Calculated properties

PBEsol gives the LiFeAs (100) surface (P4/nmm) (thickness t = 5.7 Å) a magnetization M of 0.54 μ_B/atom.

PBE predicts that the SiC (11-20) surface (P-6m2) (thickness t = 9.3 Å) has a surface energy σ of 1.72 J/m2. In the lab, SiC (hexagonal, P63mc) shows a mean surface energy of 3 J/m².